compound	symmetry	case	method	remark	formation energy [eV/atom]	measured
Sn6C5Ge	P3m1	-	r2SCAN+rVV10	-	0.71	-
Eu5Al5Sn	P-6m2	-	PBE+U	-	-0.39	-
WSTe	P-3m1	P-3m1 order with 15% unlike pairs	DFT-LDA	doubtful: it includes the strain energy of another functional's geometry	-0.49	-
SnHgSeTe	R3m	-	DFT-LDA	-	-0.28	-
CsRbMnH6	F-43m	-	GGA-PBE	-	-0.11	-
cotunnite-type SnCl2	Pnma	-	r2SCAN+rVV10	-	-1.21	formation enthalpy -1.123 eV/atom (298 K)
MoCrSe6	Fm-3m	-	GGA-PBE	-	0.18	-
YAlSe3	P63/mmc	-	PET-OMat-S+D3(BJ) (machine-learned potential)	-	-1.24	-
Ba2CoGaF9	P21	-	PBE+U	-	-3.42	-
In4C3	R-3m	-	GGA-PBEsol	-	0.98	-
MgZn2S2Se	P3m1	-	DFT-LDA	-	-1.01	-
cubic ZrO2	-	-	DFT-LDA	-	-3.81	ZrO2 (monoclinic, P21/c): formation enthalpy -1100.6 kJ/mol (298 K)
TiSiO4	P-6m2	-	GGA-PBEsol	doubtful: it includes the strain energy of another functional's geometry	-2.95	-
ordered MoS0.5SeTe0.5	P3m1	4% unlike-species pairs, P3m1 ordering	PET-OMAD-S (machine-learned potential)	doubtful: it includes the strain energy of another functional's geometry	-0.63	-
Li2AuF5	Cmcm	-	SevenNet-l3i5+D3(BJ) (machine-learned potential)	doubtful: it relaxed to a cell whose proportions differ from the given one's by over 8%	-1.99	-
InGaAlP3	Imm2	-	r²SCAN	doubtful: it includes the strain energy of another functional's geometry	-0.52	-
GaBP2	P3m1	-	GGA-PBEsol	-	-0.15	-
SrCu2Ga	R-3m	-	GGA-PBEsol	-	-0.25	-
RbAgS	I4/mmm	-	SevenNet-0+D3(BJ) (machine-learned potential)	-	-0.70	-
ordered PdGe0.25Si0.75	R3	-	SevenNet-0 (machine-learned potential)	-	-0.48	-
half-Heusler YPdBi	F-43m	-	PET-MAD-S 1.6 (machine-learned potential)	-	-1.07	-
WTaS4	P2/m	-	PET-MAD-S 1.6 (machine-learned potential)	doubtful: it includes the strain energy of another functional's geometry	-0.92	-
ordered Zr0.5Ti0.5Si	Pmmn	-	GGA-PBE	doubtful: it includes the strain energy of another functional's geometry	-0.56	-
HfSiC2	P3m1	-	MACE-MPA-0 (machine-learned potential)	-	-0.12	-
CuNb	Pm-3m	-	revPBE	-	0.19	-
Co5AgCu2	Pm	-	MACE-MPA-0 (machine-learned potential)	-	0.25	-
Fe6GaBi	P-6m2	-	SevenNet-0 (machine-learned potential)	-	0.08	-
ordered InSe0.75S0.25	P3m1	-	PET-OMat-S+D3(BJ) (machine-learned potential)	-	-0.51	-
HfTiVN3	P-3m1	P-3m1 order with 33% unlike pairs	PET-MAD-S 1.6 (machine-learned potential)	-	-1.70	-
Sr2ZrRuO6	P4/mmm	-	GGA-PBEsol	-	-2.61	-
LaZrC4	C2/m	-	GGA-PBEsol	-	-0.14	-
LiRu2CuO6	R32	-	GGA-PBE	-	-1.04	-